HSE12s run on CuGa₅Pd₆ (P2/m), (001) surface, d_slab = 18.4 Å finished: DOS within ~0.2 eV of EF = 0.288 states/eV per atom
r2SCAN meta-GGA run on Ga₂InSn (P4/nmm), (101) surface, d_slab = 4.1 Å (remark: doubtful) finished: DOS within ~0.2 eV of EF = 0.499 states/eV per atom